Calculated properties

Al2SiSe (space group #122), (110) facet, thickness t = 10.1 Å / LDA (remark: doubtful: it includes the strain energy of another functional's geometry) / surface energy per unit area: 0.82 J/m^2
Sc2C (space group P-3m1), Na substituting for Sc, 1 in 18 / r2SCAN / substitutional energy: 2.37 eV